Nb2WGe2 in P4/mbm, #127
functional: vdW-DF3-opt1
volume per atom: 16.0 Å^3/atom

AgAlSTe in Cc, #9
functional: WC
conduction-band effective mass: 0.16 m0

V6CoRh in Pm-3, #200
functional: PET-OMat-S (machine-learned potential)
VRH shear modulus G: 94.01 GPa
Young's modulus (Voigt–Reuss–Hill average): 244.1 GPa
C11: 374.5 GPa
C12: 115.4 GPa
C44: 75.69 GPa
Poisson's ratio (Voigt–Reuss–Hill average): 0.298

Ta2WMn in P4/mmm
functional: DFT-HSE06
theoretical energy gap: 0.00 eV

Pd7Au in Fm-3m, #225
functional: EAM (force field)
VRH shear modulus G: 44.47 GPa
Young's modulus (Voigt–Reuss–Hill average): 123.6 GPa
C11: 220.9 GPa
C12: 170.2 GPa
C44: 64.82 GPa
Poisson's ratio (Voigt–Reuss–Hill average): 0.390

(010)-oriented CaLa2Ni4Ga2 surface in C2/m, #12, film thickness 4.1 Å
functional: PET-OMat-S (machine-learned potential)
γ_surf: 0.94 J m-2

LaRh2GaGe in I4mm, #107, Al_Ga, 1 in every 5 substituted
functional: r²SCAN+D3(BJ)-ATM+SOC
average DOS within approximately ±0.4 eV of the Fermi level: 0.471 states/eV per atom

RhAu4 in I4/m, #87
functional: optPBE-vdW
remark: doubtful: it includes the strain energy of another functional's geometry
ΔHf: 0.11 eV atom⁻¹